| Formula | Space group | Functional | Result |
|---|---|---|---|
| KCl3 | No. 166 | HSE06 hybrid DFT | density 1.515 g/cc; mean nearest-neighbour distance 2.501 Å |
| Ba2CdCu | No. 160 | r2SCAN meta-GGA | density 4.525 g/cc; mean nearest-neighbour distance 3.106 Å; lattice parameter a 4.725 Å; lattice constant c 25.66 Å; average distance from the Cd site to its 3 nearest neighbors 2.728 Å |